Computed values

Within r²SCAN, K4SnO3 (space group Pbca) is found to have a number of electrons in occupied 3p states per K atom of 5.9, a mean energy of the filled potassium 3p states measured from the valence band edge of -13.90 eV, a number of electrons in occupied 5s states per Sn atom of 1.2, a mean energy of the filled tin 5s states measured from the valence band edge of -5.10 eV, a number of electrons in occupied 5p states per Sn atom of 1.5 and a mean energy of the filled tin 5p states measured from the valence band edge of -2.35 eV. Within r²SCAN, monoclinic NiMnAs₆ (space group C2/m, no. 12) is found to have a number of electrons in occupied 4p states per As atom of 3.4 and a mean energy of the filled arsenic 4p states measured from the Fermi level of -3.94 eV. Within r²SCAN, MnNi2PdN (space group P4/mmm) is found to have a number of electrons in occupied 3d states per Mn atom of 5.4, a mean energy of the filled manganese 3d states measured from the Fermi level of -2.93 eV, a number of electrons in occupied 3d states per Ni atom of 8.7, a mean energy of the filled nickel 3d states measured from the Fermi level of -1.84 eV, a number of electrons in occupied 4d states per Pd atom of 9.4 and a mean energy of the filled palladium 4d states measured from the Fermi level of -2.84 eV. Within r²SCAN, HfPd7Sb2 (space group I4/mmm) is found to have a number of electrons in occupied 5d states per Hf atom of 2.7, a mean energy of the filled hafnium 5d states measured from the Fermi level of -3.65 eV, a number of electrons in occupied 4d states per Pd atom of 9.3, a mean energy of the filled palladium 4d states measured from the Fermi level of -3.59 eV, a number of electrons in occupied 5s states per Sb atom of 1.6 and a mean energy of the filled antimony 5s states measured from the Fermi level of -10.31 eV. Within r2SCAN+rVV10, C13H14FNO6 (space group P-1) is found to have a number of electrons in occupied 2p states per N atom of 2.0, a mean energy of the filled nitrogen 2p states measured from the valence band edge of -7.62 eV, a number of electrons in occupied 2p states per F atom of 5.3 and a mean energy of the filled fluorine 2p states measured from the valence band edge of -4.73 eV. tetragonal PdRhYGe₂ (space group P4/nmm, no. 129) was studied in r²SCAN, where its number of electrons in occupied 4s states per Ge atom equals 1.4, its mean energy of the filled germanium 4s states measured from the Fermi level equals -9.22 eV, its number of electrons in occupied 4p states per Ge atom equals 2.8 and its mean energy of the filled germanium 4p states measured from the Fermi level equals -3.71 eV. Within r2SCAN+U, monoclinic MnNiY₂O₆ (space group P2₁/c, no. 14) is found to have a number of electrons in occupied 2p states per O atom of 5.0 and a mean energy of the filled oxygen 2p states measured from the valence band edge of -2.68 eV. orthorhombic InRbH₂ (space group Cmcm, no. 63) was studied in r²SCAN, where its number of electrons in occupied 1s states per H atom equals 1.2 and its mean energy of the filled hydrogen 1s states measured from the valence band edge equals -3.83 eV.